DFT results

| Compound | System | Theory | Remark | QCC C_Q for Zn-67 [MHz] |
|---|---|---|---|---|
| low-density amorphous InGaZnO<sub>4</sub> (4.75 g/cm³) | Zn atom (bonded to 4 O; 3.91 Å from the defect) at interstitial H (charge -1; as H on metal; nearest metals In at 1.8 Å, Ga at 2.7 Å, Zn at 2.8 Å, Ga at 3.1 Å and In at 3.3 Å) | LAK on r2SCAN geometries | such values missed their lab check; a learned potential made the glass; usually not the lowest form at this charge | -28.6 |